First-principles data

TiNbMo2N4 (space group P-6m2), neutral Nb vacancy, 32-atom cell; GGA-PBEsol; mean outward shift of the defect site's first shell of neighbours: 0.078 Å; largest shift of a host atom: 0.137 Å
(010) Pb5S2SeTe2 surface (space group #12), film 4.4 angstroms in thickness; HISS; electron affinity: 3.1 eV
Al2CoFe (space group #141), Ni substitutional on Fe, 25% Ni substitution; TM; density of states within about 0.4 eV of the Fermi level: 0.598 states/eV per atom; spin polarisation near the Fermi level: -2.43 %; net spin moment of the cell: 0.186 μB; largest spin moment on one atom: 0.135 μB
BeHg4S5 (space group #82); r²SCAN; hole mass (harmonic mean over directions): 0.224 m_e
ScPd2AgGa2 (space group P-3m1), neutral Pd vacancy, 36-atom cell, from the pure elements; r2SCAN+SOC; defect formation energy: 1.7 eV
(110) HfN2Sc surface (space group #123), film 11.2 angstroms in thickness; r²SCAN; mean distance to the nearest neighbour: 2.192 Å; distance between the film's outermost nuclei: 9.016 Å; shortest distance between two atoms: 2.098 Å
(11-20) AsSbY2 surface (space group #194), film 4.2 angstroms in thickness; HSE; calculated band gap: 1.5 eV
(11-20) Au5CuSn6 surface (space group #162), film 11.2 angstroms in thickness; optPBE-vdW (remark: doubtful: it includes the strain energy of another functional's geometry); surface energy: 0.7 J/m²
(110) Cd2OTe surface (space group #122), film 8.2 angstroms in thickness; TM; ionization potential: 5.2 eV
(11-20) BiO6Ru2 surface (space group #162), film 7.8 angstroms in thickness; r²SCAN; mean distance to the nearest neighbour: 1.932 Å; distance between the film's outermost nuclei: 6.973 Å; shortest distance between two atoms: 1.768 Å
BaCaPtAl (space group R3m), Au substituting for Pt, 14.3% Au; r²SCAN; lattice constant a: 4.393 Å; lattice constant c: 24.42 Å; mean distance from the doped site to its 3 nearest neighbours: 2.613 Å; change in volume per atom: 0.774 %
C2Sn2Ta3Ti (space group #156), neutral C vacancy (next to 6 Ta), supercell of 32 atoms; r2SCAN+SOC; density of states within about 0.4 eV of the Fermi level: 0.497 states/eV per atom